Computed values

r2SCAN meta-GGA predicts that an O atom (bonded to 2 Ga and 1 Zn; to 1 In, 1 Ga and 1 Zn without the defect; 2.31 Å from the defect) at interstitial H (charge -1; as H on metal; nearest metals In at 1.7 Å, Zn at 1.9 Å, Ga at 2.3 Å, Ga at 2.9 Å and In at 3.3 Å) in amorphous multicomponent oxide with In, Ga and Zn cations in a mole ratio of 1:3:2 (remark: such values missed their lab check; a learned potential made the glass; usually not the lowest form at this charge) has a ¹⁷O quadrupole coupling constant (C_Q) of 3.44 MHz and an EFG asymmetry parameter η of 0.76.
LAK on r²SCAN geometries gives an O atom (bonded to 1 In and 2 Ga; 3.70 Å from the defect) at an O vacancy (charge +2; the missing O was bonded to 2 In and 1 Zn; nearest metals In at 2.0 Å, In at 2.1 Å, Zn at 2.3 Å, Ga at 3.1 Å and Zn at 3.2 Å) in amorphous InGaZnO4 of low density (5.24 g/cm³) (remark: such values missed their lab check; a learned potential made the glass; includes a lasting rearrangement of the glass) a ¹⁷O quadrupole coupling constant (C_Q) of 3.18 MHz.
LAK on r²SCAN geometries predicts that an O atom (bonded to 3 Ga; 2.84 Å from the defect) at an O vacancy holding two H (charge +2; as one H on metal and a hydroxyl; the missing O was bonded to 2 Ga and 1 Zn; nearest metals Ga at 1.7 Å, Ga at 2.1 Å, Zn at 2.2 Å, Zn at 3.3 Å and Zn at 3.5 Å) in amorphous Ga-Zn oxide (Ga:Zn = 1:1) (remark: such values missed their lab check; a learned potential made the glass) has a ¹⁷O quadrupole coupling constant (C_Q) of 5.43 MHz.
r²SCAN with semicore states gives an O atom (bonded to 2 Ga and 1 Zn at 1.89 to 1.93 Å) in amorphous multicomponent oxide with In, Ga and Zn cations in a mole ratio of 2:1:1 (defect-free, quenched sample 6) (remark: such values missed their lab check; a learned potential made the glass) a ¹⁷O quadrupole coupling constant (C_Q) of 4.87 MHz.
HSE06 on r²SCAN geometries predicts that an O atom (bonded to 2 Ga and 1 Zn at 1.84 to 1.94 Å) in amorphous In-Ga-Zn oxide (In:Ga:Zn = 2:3:1) (defect-free, quenched sample 1) (remark: such values missed their lab check; a learned potential made the glass) has a ¹⁷O quadrupole coupling constant (C_Q) of 4.95 MHz.
LAK on r²SCAN geometries gives an O atom (bonded to 2 In and 1 Ga; to 2 In and 2 Ga without the defect; 3.03 Å from the defect) at an O vacancy holding one H (charge +1; as H on metal; the missing O was bonded to 1 In, 1 Ga and 1 Zn; nearest metals Ga at 2.0 Å, Zn at 2.0 Å, In at 2.2 Å, In at 3.2 Å and In at 3.3 Å) in amorphous multicomponent oxide with In, Ga and Zn cations in a mole ratio of 4:2:3 (remark: such values missed their lab check; a learned potential made the glass; includes a lasting rearrangement of the glass) a ¹⁷O quadrupole coupling constant (C_Q) of 4.35 MHz.
LAK on r²SCAN geometries predicts that an O atom (bonded to 4 In; 3.63 Å from the defect) at an O vacancy holding two H (charge +2; as one H on metal and a hydroxyl; the missing O was bonded to 4 In; nearest metals In at 2.0 Å, In at 2.3 Å, In at 2.4 Å, In at 3.0 Å and In at 3.7 Å) in amorphous In<sub>2</sub>O<sub>3</sub> (a-In<sub>2</sub>O<sub>3</sub>) (remark: such values missed their lab check; a learned potential made the glass) has a ¹⁷O quadrupole coupling constant (C_Q) of 1.47 MHz.
HSE06 on r²SCAN geometries predicts that an O atom (bonded to 4 Ga at 1.89 to 2.12 Å) in amorphous gallium-zinc oxide (5:1 Ga:Zn) (defect-free, quenched sample 2) (remark: such values missed their lab check; a learned potential made the glass) has a ¹⁷O quadrupole coupling constant (C_Q) of 2.34 MHz.